DFT (r2SCAN) run on ScZnS2 [R-3m, No. 166] finished: formation energy from the elements = -1.35 eV atom⁻¹
hybrid DFT (HSE06) run on Cu4AuZr [F-43m, No. 216], -0.8% biaxial strain in the (111) plane finished: volume = 13.9 Å³ per atom
DFT (r2SCAN) run on InNaRbKF6 [F-43m, No. 216] finished: lowest optical phonon frequency at Γ (imaginary shown as negative) = -52.66 1/cm
hybrid DFT (HSE06) run on L10 PtV, +4.5% biaxial strain in the (100) plane, other dimensions held (remark: without LO-TO splitting) finished: maximum zone-center phonon frequency (no LO-TO splitting) = 175 1/cm
DFT (r2SCAN) run on Li6OTe2 [P-3m1, No. 164] finished: formation energy from the elements = -1.42 eV atom⁻¹
mTASK run on NiPt3Hf4Ge4 [R3m, No. 160] finished: theoretical bandgap = 1.06 eV
hybrid DFT (HSE06) run on ordered In0.25Al0.25Ga0.5P [Amm2, No. 38], on the lattice of InAlGa2As4 (remark: without LO-TO splitting) finished: maximum zone-center phonon frequency (no LO-TO splitting) = 360 1/cm
DFT-PBEsol run on Al5NAs2PSb [Cm, No. 8] finished: volume = 20.2 Å³ per atom